Calculations on ordered Si0.375Ge0.625 [Pmm2] (biaxial ε_∥ = +1.5%, (100) plane) with PET-OMat-S (machine-learned potential) yield a frequency of the lowest Γ-point optical mode (negative values denote imaginary frequencies) of 82.57 1/cm.

Calculations on PbCd2SSe2 [P-3m1] (biaxial ε_∥ = +1.2%, (0001) plane) with PET-MAD-S 1.6 (machine-learned potential) yield a frequency of the lowest Γ-point optical mode (negative values denote imaginary frequencies) of 49.14 1/cm.

With PET-OMAD-S (machine-learned potential), we obtain for Ge3C [Pmn2_1] a frequency of the lowest Γ-point optical mode (negative values denote imaginary frequencies) of 66.81 1/cm.

Calculations on Cs2In2Br3F3 [R3m] with PET-MAD-S 1.6 (machine-learned potential) yield a frequency of the lowest Γ-point optical mode (negative values denote imaginary frequencies) of -36.08 1/cm.